paraelectric NbLiO₃; r2SCAN; harmonic mean of the directional hole effective masses: 1.791 m0
Au₃LiNa₂C₆ (#155); AM05; harmonic mean of the directional hole effective masses: 0.885 m0
HfInNaF₆ (#149); WC; harmonic mean of the directional hole effective masses: 1.628 m0
C₆H₂B₂Cl₂Se₄ (#2), at 2 gigapascals; rVV10 (remark: doubtful); harmonic mean of the directional hole effective masses: 1.740 m0
ordered SnSe₀.₅Te₀.₅ (#31), under uniaxial strain of +2.4% in the [100] direction; LDA; harmonic mean of the directional hole effective masses: 0.293 m0
Zn₂PbSe₂Te (#156); SCAN; harmonic mean of the directional hole effective masses: 0.465 m0
Ba2Si3O8 (P21), +1.5% biaxial strain in the (001) plane, other dimensions held; PBEsol+D3(BJ) (remark: doubtful); harmonic mean of the directional hole effective masses: 4.463 m0
Ag₂KCs₃P₂ (#6); TPSS; harmonic mean of the directional hole effective masses: 1.882 m0
H₂CdF₄ (#12), at 2.5 gigapascals; LDA; harmonic mean of the directional hole effective masses: 2.586 m0
AlCuMg₂Te₄ (#121); SCAN; harmonic mean of the directional hole effective masses: 0.544 m0
C₄H₅N₃O₂ (#1), at 4 gigapascals; rVV10; harmonic mean of the directional hole effective masses: 1.238 m0
ZnNaCsS₂ (#15), under uniaxial strain of +3% in the [100] direction; r2SCAN; harmonic mean of the directional hole effective masses: 0.934 m0; E_strain: 1.174 meV atom⁻¹; uniaxial normal stress (compression negative): 0.542 GPa
Sc₄BaO₇ (#59); PBEsol (remark: doubtful); harmonic mean of the directional hole effective masses: 3.322 m0
AlGaN2 (P3m1); PBEsol; harmonic mean of the directional hole effective masses: 0.686 m0
Al₃B₂As₅ (#119); SCAN; harmonic mean of the directional hole effective masses: 0.281 m0
Li₂SrBaP₂ (#164); PBEsol; harmonic mean of the directional hole effective masses: 0.235 m0